Computed values

Formula & Space group & Functional & V/N [Å³/atom] \\
\hline
EuHfF7 & P21 & DFT-r2SCAN & 16 \\
Al$_{3}$CoNiRhZr$_{3}$ & P$\bar{6}$, No. 174 & DFT-r2SCAN & 16 \\